Simulation summary

crystal & system & method & remark & result \\
\hline
clean (0001) surface of ruthenium & O atom (bonded to C and Hf) of intact adsorbed Hf(OiPr)4, coverage = 0.63/nm2 & r2SCAN ΔSCF on r2SCAN+rVV10 geometries & its lab check passed, but had no case like this & core-level O 1s binding energy (from the Fermi level, calibrated to one measured line) 530.92 eV \\
clean (111) surface of copper & O atom (in C3NiO3; bonded to C; one of 3 alike) of the adsorbed product of the step Ni(CO)4 → Ni(CO)3* + CO*, coverage = 1.14/nm2 & r2SCAN ΔSCF on r2SCAN+rVV10 geometries & its lab check passed, but had no case like this; the product may have lower forms & core-level O 1s binding energy (from the Fermi level, calibrated to one measured line) 532.43 eV \\
amorphous SiO2 with 4.1 F per nm² & surface O atom (bonded to 2 Si, and to Al of the adsorbate; 0.6 Å below the adsorbate-free surface's top heavy atom) beside intact adsorbed AlCl3, coverage 0.69 per nm² & r2SCAN ΔSCF on r2SCAN+rVV10 geometries & its lab check passed, but had no case like this; one small patch, and a learned potential made the glass; the surface is metastable, as it has a lower form & core-level O 1s binding energy (from the vacuum level of the adsorbate-free surface, calibrated to one measured line) 539.96 eV; core-level O 1s binding-energy shift (relative to the substrate's own line) 1.16 eV; initial-state part of the O 1s shift (relative to the substrate's own line) 1.32 eV; final-state (screening) part of the O 1s shift (relative to the substrate's own line) -0.16 eV \\
hydroxylated monoclinic HfO2(-111), with 2.3 terminal OH, 2.3 bridging OH and 2.3 H2O per nm² & surface O atom (bonded to H and Hf, and to Sn of the adsorbate; 0.1 Å below the adsorbate-free surface's top heavy atom; one of 2 alike) beside the adsorbed product of the step O-H* + Sn(NMe2)4 → O-Sn(NMe2)3* + HNMe2, coverage 0.76 per nm² & HSE06 ΔSCF on r2SCAN+rVV10 geometries & its lab check passed, but had no case like this; the product may have lower forms & core-level O 1s binding energy (from the vacuum level of the adsorbate-free surface, calibrated to one measured line) 536.35 eV; core-level O 1s binding-energy shift (relative to the substrate's own line) 1.63 eV \\
hydroxyl-terminated α-Al₂O₃(0001) at a bridging OH coverage of 15.3 nm⁻² & O atom (in a molecule with no bond to the surface; bonded to C and Hf; one of 4 alike) of intact adsorbed Hf(OtBu)4, coverage = 0.73/nm2 & r2SCAN ΔSCF on r2SCAN+rVV10 geometries & its lab check passed, but had no case like this & core-level O 1s binding energy (from the vacuum level of the adsorbate-free surface, calibrated to one measured line) 535.65 eV; core-level O 1s binding-energy shift (relative to the substrate's own line) 1.41 eV; initial-state part of the O 1s shift (relative to the substrate's own line) 1.40 eV; final-state (screening) part of the O 1s shift (relative to the substrate's own line) 0.01 eV \\
clean Si(100)-p(2×2) with buckled dimers & O atom (bonded to Mo, and to Si of the surface; O-Mo 1.89 Å, O-surface Si 1.68 Å) of intact adsorbed MoO2Cl2, coverage = 0.85/nm2 & PBEsol ΔSCF on r2SCAN+rVV10 geometries & its lab check passed, but had no case like this; at best metastable, as a reacted form is lower; less sure, as electrons probably drifted into a level that the hole pulls down & core-level O 1s binding energy (from the vacuum level of the adsorbate-free surface, calibrated to one measured line) 536.20 eV \\
amorphous Ta2O5 with 4.7 OH per nm² & surface O atom (bonded to H and Ta, and to Al of the adsorbate; 2.3 Å below the adsorbate-free surface's top heavy atom) beside the adsorbed product of the step O-H* + O-AlEt2* → (O)2AlEt* + C2H6 (earlier: AlEt3 monomer binds at O-H and loses Et as C2H6), coverage 0.79 per nm² & HSE06 ΔSCF on r2SCAN+rVV10 geometries & its lab check passed, but had no case like this; one small patch, and a learned potential made the glass; the surface is metastable, as it has a lower form; the product may have lower forms & core-level O 1s binding energy (from the vacuum level of the adsorbate-free surface, calibrated to one measured line) 537.10 eV; core-level O 1s binding-energy shift (relative to the substrate's own line) 1.78 eV \\
bare rutile-phase TiO₂ (110) substrate & surface O atom (bonded to 2 Ti, and to Si of the adsorbate; 0.1 Å above the adsorbate-free surface's top heavy atom) beside the adsorbed product of the step SiH3(NiPr2) → SiH3* + NiPr2*, coverage = 0.87/nm2 & PBEsol ΔSCF on r2SCAN+rVV10 geometries & its lab check passed, but had no case like this; the product may have lower forms & core-level O 1s binding energy (from the vacuum level of the adsorbate-free surface, calibrated to one measured line) 536.81 eV; core-level O 1s binding-energy shift (relative to the substrate's own line) 0.69 eV \\
TiN(111)–orthorhombic Hf₀.₅Zr₀.₅O₂–TiN(111) sandwich structure with its oxygen content raised by 5.6 atoms/nm² & O atom (bonded to 3 Ti at 2.20 to 2.27 Å and 2 Zr at 2.30 to 2.37 Å; 3.0 Å from the defect's centre; 1.4 Å outside the electrode's outer plane that the polarization points away from) at N on O's site (1.3 Å outside the electrode's outer plane that the polarization points away from) in a stack & r2SCAN ΔSCF & atoms' shifts narrowly missed their lab check; one small model of the interface; the oxide has a head-to-head domain wall; the oxide's binding energies are probably too high & core-level O 1s binding energy (from the Fermi level, calibrated to one measured line) 531.39 eV \\
hydroxylated MgO(111), with 13.1 bridging OH per nm² & surface O atom (bonded to 3 Mg, and to W of the adsorbate; 0.4 Å above the adsorbate-free surface's top heavy atom) beside intact adsorbed WF6, coverage 1.09 per nm² & PBEsol ΔSCF on r2SCAN+rVV10 geometries & its lab check passed, but had no case like this; at best metastable, as a reacted form is lower; a bond of the surface opens & core-level O 1s binding energy (from the vacuum level of the adsorbate-free surface, calibrated to one measured line) 533.82 eV; core-level O 1s binding-energy shift (relative to the substrate's own line) 1.46 eV \\
OH/H-terminated Ge(100)-(2×1) (one of each per dimer, all OH on the same side of the dimer row) & O atom (bonded to Mo; accepting an H bond from O; one of 2 alike) of intact adsorbed MoO2Cl2, coverage = 0.78/nm2 & PBEsol ΔSCF on r2SCAN+rVV10 geometries & its lab check passed, but had no case like this; less sure, as electrons probably drifted into a level that the hole pulls down & core-level O 1s binding energy (from the vacuum level of the adsorbate-free surface, calibrated to one measured line) 535.83 eV \\
clean monoclinic ZrO₂(-111) surface & surface O atom (bonded to 3 Zr, and to Zn of the adsorbate; 0.6 Å below the adsorbate-free surface's top heavy atom) beside intact adsorbed ZnEt2, coverage = 0.75/nm2 & HSE06 ΔSCF on r2SCAN+rVV10 geometries & its lab check passed, but had no case like this & core-level O 1s binding energy (from the vacuum level of the adsorbate-free surface, calibrated to one measured line) 534.88 eV; core-level O 1s binding-energy shift (relative to the substrate's own line) -0.30 eV \\
hydroxyl-covered wurtzite-type ZnO(0001) bearing 5.6 bridge-bonded OH groups per square nanometer & O atom (in C2H7OSn; bonded to H and Sn, and to Zn of the surface; donating an H bond to O) of the adsorbed product of the step O-SnMe3* + H2O → O-SnMe2(OH)* + CH4 (earlier: SnMe4 binds at O-H and loses Me as CH4), coverage = 0.92/nm2 & HSE06 ΔSCF on r2SCAN+rVV10 geometries & its lab check passed, but had no case like this; the slab has an unscreened polarization field; the slab's own field lowers the top's lines by roughly 0.2 eV against the substrate's; the product may have lower forms & core-level O 1s binding energy (from the vacuum level of the adsorbate-free surface, calibrated to one measured line) 534.44 eV; core-level O 1s binding-energy shift (relative to the substrate's own line) 1.32 eV \\
am-InGaZnO₄ with a surface OH concentration of 6.9 per nm² & surface O atom (bonded to H and In, and to Sn of the adsorbate; donating an H bond to O; 0.2 Å above the adsorbate-free surface's top heavy atom) beside the adsorbed product of the step O-Sn(OMe)3* + H2O → O-Sn(OH)(OMe)2* + MeOH (earlier: Sn(OMe)4 monomer binds at O-H and loses OMe as MeOH), coverage = 0.86/nm2 & HSE06 ΔSCF on r2SCAN+rVV10 geometries & its lab check passed, but had no case like this; one small patch, and a learned potential made the glass; the surface is metastable, as it has a lower form; the product may have lower forms & core-level O 1s binding energy (from the vacuum level of the adsorbate-free surface, calibrated to one measured line) 536.12 eV; core-level O 1s binding-energy shift (relative to the substrate's own line) 1.59 eV \\
bare Cu₂O (111) substrate & O atom (bonded to C, and to Cu of the surface) of intact adsorbed acetic acid, coverage = 0.81/nm2 & HSE06 ΔSCF on r2SCAN+rVV10 geometries & its lab check passed, but had no case like this; another termination may be more stable; the surface is metastable, as it has a lower form; includes a rearrangement of the slab & core-level O 1s binding energy (from the vacuum level of the adsorbate-free surface, calibrated to one measured line) 538.05 eV; core-level O 1s binding-energy shift (relative to the substrate's own line) 2.38 eV \\
metal-insulator-metal stack (monoclinic HfO₂(010), Mo(110) electrodes, O excess of 5.6 atoms/nm²) & O atom (bonded to 1 Hf at 1.97 Å and 2 Mo at 1.98 to 2.08 Å; 3.0 Å from the defect's centre; 1.3 Å outside the electrode's outer plane) at interstitial O (3.8 Å into the monoclinic HfO2(010) from the electrode's outer plane) in a stack & PBEsol ΔSCF on r2SCAN geometries & atoms' shifts narrowly missed their lab check; one small model of the interface; includes a wider rearrangement of the stack; atoms move off their sites; the oxide's binding energies are probably too high & core-level O 1s binding energy (from the Fermi level, calibrated to one measured line) 530.64 eV \\
clean (110) surface of tungsten & O atom (in C5H7CuO2; bonded to C and Cu, and to W of the surface) of the adsorbed product of the step Cu(acac)2 → Cu(acac)* + acac*, coverage = 0.88/nm2 & r2SCAN ΔSCF on r2SCAN+rVV10 geometries & its lab check passed, but had no case like this; the product may have lower forms & core-level O 1s binding energy (from the Fermi level, calibrated to one measured line) 530.76 eV \\
clean (111) surface of platinum & O atom (bonded to 3 Pt of the surface) of reacted N2O (split into N2 (on Pt) and O (on Pt)), coverage = 0.94/nm2 & PBEsol ΔSCF on r2SCAN+rVV10 geometries & other products may be lower & core-level O 1s binding energy (from the Fermi level, calibrated to one measured line) 530.31 eV \\
AlN(0001) with three OH and one H₂O per four outermost Al atoms, one on each & surface O atom (bonded to 2 H and Al; donating an H bond to Cl, donating an H bond to O; level with the adsorbate-free surface's top heavy atom) beside reacted HCl (split into Cl (with no bond to the surface) and H (on O)), coverage = 1.00/nm2 & HSE06 ΔSCF on r2SCAN+rVV10 geometries & its lab check passed, but had no case like this; the slab has an unscreened polarization field; the surface is metastable, as it has a lower form; the slab's own field lowers the top's lines by roughly 0.55 eV against the substrate's; other products may be lower & core-level O 1s binding energy (from the vacuum level of the adsorbate-free surface, calibrated to one measured line) 537.77 eV \\
hydroxylated β-Ga₂O₃(010) at a terminal OH coverage of 5.8 nm⁻² and a bridging OH coverage of 5.8 nm⁻² & surface O atom (bonded to H and Ga, and to Ti of the adsorbate; 0.3 Å below the adsorbate-free surface's top heavy atom) beside the adsorbed product of the step O-H* + Ti(NMe2)4 → O-Ti(NMe2)3* + HNMe2, coverage = 0.73/nm2 & r2SCAN ΔSCF on r2SCAN+rVV10 geometries & its lab check passed, but had no case like this; the product may have lower forms & core-level O 1s binding energy (from the vacuum level of the adsorbate-free surface, calibrated to one measured line) 537.17 eV; core-level O 1s binding-energy shift (relative to the substrate's own line) 1.43 eV; initial-state part of the O 1s shift (relative to the substrate's own line) 0.64 eV; final-state (screening) part of the O 1s shift (relative to the substrate's own line) 0.79 eV \\
La₂O₃(0001) (hexagonal phase, clean surface) & surface O atom (bonded to 4 La; 0.7 Å below the adsorbate-free surface's top heavy atom) beside intact adsorbed hexafluoroacetylacetone (enol), coverage = 0.83/nm2 & HSE06 ΔSCF on r2SCAN+rVV10 geometries & its lab check passed, but had no case like this; a little less sure, as it converged slowly & core-level O 1s binding energy (from the vacuum level of the adsorbate-free surface, calibrated to one measured line) 533.02 eV \\
hydroxylated (111) surface of bixbyite-type In₂O₃ with a bridging OH coverage of 3.4 nm⁻² & surface O atom (bonded to H and In, and to Ga of the adsorbate; 0.8 Å above the adsorbate-free surface's top heavy atom) beside the adsorbed product of the step O-GaMe2* + H2O → O-GaMe(OH)* + CH4 (earlier: GaMe3 binds at O-H and loses Me as CH4), coverage = 0.56/nm2 & HSE06 ΔSCF on r2SCAN+rVV10 geometries & its lab check passed, but had no case like this; the product may have lower forms & core-level O 1s binding energy (from the vacuum level of the adsorbate-free surface, calibrated to one measured line) 536.04 eV; core-level O 1s binding-energy shift (relative to the substrate's own line) 2.21 eV \\
amorphous HfO2 between Pt(111) electrodes & O atom (bonded to 3 Hf at 2.00 to 2.15 Å; 2.8 Å from the defect's centre; 3.1 Å into the amorphous HfO2 from the electrode's outer plane) at interstitial N (0.9 Å outside the electrode's outer plane) in a stack & PBEsol ΔSCF on r2SCAN geometries & atoms' shifts narrowly missed their lab check; one small model of the interface; the stack has a lower, rebuilt form; the oxide's binding energies are probably too high & core-level O 1s binding energy (from the Fermi level, calibrated to one measured line) 529.52 eV \\
monoclinic HfO2(010) between TiN(001) electrodes with 7.5 more O per nm² & O atom (bonded to 2 Ti at 1.92 to 2.11 Å and 1 Hf at 2.07 Å; 2.9 Å from the defect's centre; 1.8 Å into the monoclinic HfO2(010) from the electrode's outer plane) at N on O's site (1.5 Å into the monoclinic HfO2(010) from the electrode's outer plane) in a stack & r2SCAN ΔSCF & atoms' shifts narrowly missed their lab check; one small model of the interface; includes a wider rearrangement of the stack; the oxide's binding energies are probably too high & core-level O 1s binding energy (from the Fermi level, calibrated to one measured line) 529.43 eV \\